h-BN by PET-OMat-S (machine-learned potential) (remark: doubtful: it includes the strain energy of another functional's geometry) → heat of formation -1.31 eV/atom [observed: formation enthalpy -254.4 kJ/mol, or -1.318 eV/atom (hexagonal, 298 K)]
HfSnS2Te2, 2D form, -3% in-plane uniaxial strain perpendicular to the shortest lattice vector by DFT-PBEsol (remark: doubtful) → strain energy 6.315 meV per atom